{"formula": "PbFCl-type BaIF", "xc": "r2SCAN+rVV10", "shear modulus of elasticity [GPa]": 18, "tensile modulus [GPa]": 47}
{"formula": "Cd2ZnTe2Se", "sg": "Cmc21", "xc": "r2SCAN", "shear modulus of elasticity [GPa]": 17, "tensile modulus [GPa]": 46}
{"formula": "Y2MoO5", "sg": "Pnma", "xc": "r2SCAN+U", "shear modulus of elasticity [GPa]": 110, "tensile modulus [GPa]": 279}
{"formula": "Zr4Ta2C5", "sg": "C2/m", "xc": "PBEsol", "shear modulus of elasticity [GPa]": 157, "tensile modulus [GPa]": 383}
{"formula": "Pd5Bi2", "sg": "C2/m", "xc": "r2SCAN+rVV10", "shear modulus of elasticity [GPa]": 31, "tensile modulus [GPa]": 87}
{"formula": "ThTaC2", "sg": "R-3m", "xc": "r2SCAN", "shear modulus of elasticity [GPa]": 146, "tensile modulus [GPa]": 358}
{"formula": "TbNi6Si4", "sg": "P-6m2", "xc": "r2SCAN", "shear modulus of elasticity [GPa]": 81, "tensile modulus [GPa]": 212}
{"formula": "Ba2TeBr2", "sg": "P-3m1", "xc": "r2SCAN", "shear modulus of elasticity [GPa]": 12, "tensile modulus [GPa]": 32}